{"compound": "triclinic ScHfV2O6", "space_group": "No. 1", "method": "r2SCAN+U", "bulk over shear modulus": 2.29, "longitudinal sound speed [km/s]": 6.96, "transverse sound speed [km/s]": 3.66, "mean sound speed [km/s]": 4.09, "Debye temperature [K]": 543, "minimum lattice thermal conductivity [W/(m K)]": 1.6}
{"compound": "monoclinic AuAsOS", "space_group": "No. 4", "method": "HSE06 hybrid DFT", "calculated least direct gap [eV]": 2.90, "calculated band gap with spin-orbit coupling [eV]": 2.74, "calculated least direct gap with spin-orbit coupling [eV]": 2.76}
{"compound": "monoclinic C8H8OS", "space_group": "No. 14", "method": "r2SCAN+rVV10", "field gradient Vzz (O) [×10²¹ V/m²]": -15.6, "field gradient's asymmetry (O)": 0.18, "quadrupole coupling size (O) [MHz]": 9.64, "highest NQR line (O) [MHz]": 2.87, "field gradient Vzz (S) [×10²¹ V/m²]": 18.5, "field gradient's asymmetry (S)": 1}
{"compound": "tetragonal KNa2PS4", "space_group": "No. 121", "method": "r2SCAN+rVV10", "volume [Å³ per atom]": 24}